[HSE06] boron substituting for silicon with added hydrogen close to the interface between SiO2 and Si(001), at a depth of 3.7 Å in the Si from interface 1 (remark: one site in one model; not checked against measurements): BE w.r.t. interstitial H at 7.1 Å into Si (BE > 0 if bound, E_F = E_VBM of Si) = 0.98 eV, binding energy E_b vs. H_i located 7.1 Å into the Si (E_F at mid-gap of Si, positive = bound) = 0.98 eV, H binding energy referenced to an interstitial site 7.1 Å inside the Si (Fermi energy at the CBM of Si, positive if favorable) = 0.31 eV